LC-ωPBE-D3(BJ)/SMD//B3LYP-D4 run on aqueous-phase oxidation of GeH2(SiH3)-SiH3 (a model cluster for SiGe) with H2O2 at the Ge-Si bond, 6 additional H2O treated explicitly, etchant at 1 mol dm⁻³, oxidation in one elementary step as an alternative to the lowest route found (remark: this method missed its lab check; ωB97M-V's barriers for Ge and SiGe are far above those from measured etch rates) finished: ΔG‡ at 25 °C (maximum rise in G from the reactants or any prior minimum) = 149.6 kJ/mol
r2SCAN-D4/SMD//B3LYP-D4 run on ethylenediamine-assisted hydrolysis of the Si–C bond in the low-k organosilicate cluster model Si(OSiH3)(OH)2–CH3 in aqueous solution, 3 extra explicit H2O, [etchant] = 1 M, associative pathway (remark: this method missed its lab check) finished: ΔG‡ at 25 °C (maximum rise in G from the reactants or any prior minimum) = 140.4 kJ/mol, lg(k/s⁻¹) per bond from Eyring theory at 25 °C and c(etchant) = 1 mol/L = -11.8
r2SCAN-D4/SMD//B3LYP-D4 run on Si-N bond-breaking reaction in wet etching of silicon nitride by aqueous H3PO4 plus H3O⁺ (cluster model Si(NH2)(OH)2-NH2), 3 additional explicit water molecules, 1 M preassociated etchant, associative pathway (remark: this method missed its lab check; ωB97M-V's Si-N barriers are far below those from measured etch rates) finished: ΔG‡ at 25 °C (maximum rise in G from the reactants or any prior minimum) = 33.4 kJ/mol, lg(k/s⁻¹) per bond from Eyring theory at 25 °C and c(preassociated etchant) = 1 mol/L = 6.9
ωB97M-V/C-PCM//B3LYP-D4 run on the aqueous cleavage of the Si-N bond of Si(NHSiH3)2(OH)-NHSiH3 (a cluster model of silicon nitride) by water (helped by acetic acid), 3 further explicit waters, etchant at 1 mol/L, associative path (remark: this method missed its lab check; ωB97M-V's Si-N barriers are far below those from measured etch rates) finished: ΔG‡ at 25 °C (maximum rise in G from the reactants or any prior minimum) = 70.1 kJ/mol, lg(k/s⁻¹) per bond from Eyring theory at 25 °C and c(etchant) = 1 mol/L = 0.5